Task: estimate the DFT-PBEsol result for AsNb2P(010) surface in Pc (9.6 Å thick layer).
Answer: surface energy 2.20 J/m2

Task: estimate the DFT (LDA) result for Te(001) surface in Pm-3m (9.6 Å thick layer) (remark: doubtful: it includes the strain energy of another functional's geometry).
Answer: surface energy 0.28 J/m2